Computed values

[r²SCAN shifted to the HSE06 gap] Al2TeO6 (Pnnm): n (E ∥ a, λ = 589 nm) = 1.77, refractive index nb at 589 nm = 1.88, real part of the refractive index for E ∥ c at 589 nm = 1.83
[DFT-r2SCAN] Pd6TiTe (P4/mmm): shortest Pd–Pd bond length = 2.72 Å, shortest Ti–Pd distance = 2.72 Å, shortest Pd–Te distance = 2.80 Å
[DFT-r2SCAN] Ag3Cu7 (P4/mmm): mean imaginary dielectric constant ε₂ due to interband transitions at wavelengths of 800 to 2500 nm = 8.9
[DFT-r2SCAN] Ga2Ta3TiC2 (P3m1): stiffness matrix element C11 = 347 GPa, stiffness matrix element C12 = 113 GPa, stiffness matrix element C13 = 133 GPa, stiffness matrix element C33 = 317 GPa, stiffness matrix element C44 = 143 GPa, stiffness matrix element C14 = 3.6 GPa
[DFT-r2SCAN] IrMgLa2Sr (P4/mmm): formation energy = -0.35 eV atom⁻¹
[DFT-r2SCAN] V12Si3As (Pmmm): average partial charge on vanadium by Bader partitioning = 0.49 e, average partial charge on silicon by Bader partitioning = -1.46 e, average partial charge on arsenic by Bader partitioning = -1.52 e
[DFT-r2SCAN] CuIrY2 (Fm-3m): occupation n_4d per Y atom = 2.2, Y 4d-band center vs. EF (occupied states) = -2.50 eV, occupation n_5d per Ir atom = 8.1, Ir 5d-band center vs. EF (occupied states) = -2.56 eV, occupation n_3d per Cu atom = 9.7, Cu 3d-band center vs. EF (occupied states) = -3.14 eV
[DFT-r2SCAN] Al3Zn4La2Si (P-4m2): calculated band gap Eg = 0.00 eV
[DFT-r2SCAN] Zr2Ni3CuAl2 (P3m1): Drude plasma frequency = 3.42 eV, vF,rms = 4.29 ×10⁵ m/s, ρλ = 18.9 ×10⁻¹⁶ Ω m², minimum plasma frequency = 2.14 eV, maximum Drude plasma frequency = 3.90 eV, best-axis ρλ = 14.9 ×10⁻¹⁶ Ω m²
[r²SCAN+U] Np3MnK4O12 (Im-3m): absolute local spin moment on Mn including SOC = 4.29 μ_B, absolute local spin moment on Np including SOC = 1.00 μ_B
[r²SCAN shifted to the HSE06 gap] Al2CdB28 (P1): long-wavelength index of refraction = 3.04, high-frequency dielectric constant = 9.26, n(589 nm) = 3.33, optical anisotropy Δn in the long-wavelength limit = 0.085, double refraction for 589 nm light = 0.159, direct-transition absorption onset at α = 1 × 10⁴ cm⁻¹ = 1.80 eV
[DFT-r2SCAN] Al4GaAg3Ba2 (P-4m2): Fermi-level DOS projected onto Ba 5d orbitals (per eV per Ba atom) = 0.71, Fermi-level DOS projected onto Ag 4d orbitals (per eV per Ag atom) = 0.068, Fermi-level DOS projected onto Ga 4s orbitals (per eV per Ga atom) = 0.047, Fermi-level DOS projected onto Ga 4p orbitals (per eV per Ga atom) = 0.29, Fermi-level DOS projected onto Al 3p orbitals (per eV per Al atom) = 0.68